Computed values

r2SCAN meta-GGA run on Ca2Pd4AgSb3 [P-4m2] finished: ΔE_f = -0.71 eV/atom
r2SCAN+U+rVV10 run on CoC4O4·4H2O [C2/c] finished: electron effective mass along [001] = 1.5 mₑ, m_e* along b = 16 mₑ, m_e* (⊥ bc) = 36 mₑ
r2SCAN+rVV10 run on rhombohedral Y8SnSb3Te4 [No. 166] finished: minimum yttrium–tin bond distance d_min = 3.02 angstrom, minimum yttrium–antimony bond distance d_min = 3.04 angstrom, minimum yttrium–tellurium bond distance d_min = 3.13 angstrom
r2SCAN+rVV10 run on CaLaY2Se4 [P2/m] finished: optical reflectivity R at 450 nm = 6 %, optical reflectivity R at 550 nm = 27 %, optical reflectivity R at 633 nm = 43 %, optical reflectivity R at 650 nm = 47 %
r2SCAN meta-GGA run on orthorhombic Rh4PtGa [No. 65] finished: ω_p = 4.81 eV, square root of the mean-square Fermi velocity = 3.40 ×10⁵ m/s, interconnect figure of merit ρλ = 7.84 ×10⁻¹⁶ Ω m², lowest Drude plasma frequency = 3.80 eV, ħω_p (max) = 5.26 eV, product of bulk resistivity and mean free path (ρ_0λ) along the optimal axis = 6.66 ×10⁻¹⁶ Ω m²
r2SCAN+rVV10 run on C20H6F8N6O6 [P-1] finished: hole effective mass along [1−10] = 32 mₑ
r2SCAN meta-GGA run on rhombohedral AgBi(SO4)2 [No. 148] finished: V_zz(Ag) = -1.35 ×10²¹ V/m², (V_xx − V_yy)/V_zz at the Ag site = 0.00, V_zz(Bi) = -2.42 ×10²¹ V/m², (V_xx − V_yy)/V_zz at the Bi site = 0.00, abs(C_Q) for Bi = 24.7 MHz, frequency of the uppermost Bi NQR line = 4.11 MHz
r2SCAN+rVV10 run on tetragonal Rb2SrU2S7 [No. 139] finished: mean net atomic charge of Rb from Bader analysis = 0.84 e, mean net atomic charge of Sr from Bader analysis = 1.66 e, mean net atomic charge of U from Bader analysis = 2.15 e, mean net atomic charge of S from Bader analysis = -1.09 e
r2SCAN+rVV10 run on triclinic LiPdCl4 [No. 2] finished: Pugh ratio (K/G) = 1.81, longitudinal acoustic velocity = 3.40 km/s, transverse elastic wave velocity v_t = 1.92 km/s, v_m = 2.13 km/s, Θ_D = 231 K, κ_ph,min = 0.53 W/m·K
r2SCAN meta-GGA run on tetragonal Pr2MoC2 [No. 136] finished: C11 = 230 GPa, C12 = 73.9 GPa, C13 = 86.7 GPa, C33 = 175 GPa, C44 = 62.1 GPa, C66 = 76.7 GPa
r2SCAN+U run on orthorhombic MnGeO4 [No. 65] finished: compression modulus = 251 GPa
r2SCAN meta-GGA run on monoclinic Ba2Pd6SbTe [No. 12] finished: Bader volume averaged over Ba sites = 27.4 Å^3, Bader volume averaged over Pd sites = 22.2 Å^3, Bader volume averaged over Sb sites = 24.9 Å^3, Bader volume averaged over Te sites = 27.5 Å^3
r2SCAN+rVV10 run on La5AlTe4 [I4/m] finished: compression modulus = 56 GPa
r2SCAN meta-GGA run on monoclinic Pt3Ag4 [No. 12] finished: optical reflectivity R at 450 nm = 56 %, optical reflectivity R at 550 nm = 61 %, optical reflectivity R at 633 nm = 63 %, optical reflectivity R at 650 nm = 63 %
r2SCAN meta-GGA run on rhombohedral SrAgAuIn [No. 160] finished: reflectance dip wavelength = 400 nm, reflectivity at the dip wavelength = 36 %
r2SCAN shifted to the HSE06 gap run on rhombohedral Na3Ir2O6 [No. 148] finished: ordinary-ray index of refraction at a wavelength of 589 nm = 2.04, RI at 589 nm (along c) = 1.38